DFT results

[Stillinger-Weber (force field)] ZnHgSTe (space group R3m, rhombohedral): lowest optical phonon frequency at Γ (imaginary shown as negative) = 36.24 cm-1
[MACE-MPA-0+D3(BJ) (machine-learned potential)] LaGaB2O6 (space group R3): lowest optical phonon frequency at Γ (imaginary shown as negative) = 102.3 cm-1
[EAM (force field)] FeMo7 (space group Im-3m): lowest optical phonon frequency at Γ (imaginary shown as negative) = 134.5 cm-1
[SevenNet-0 (machine-learned potential)] Ba4Sb3 (space group I-43d, cubic): lowest optical phonon frequency at Γ (imaginary shown as negative) = 29.58 cm-1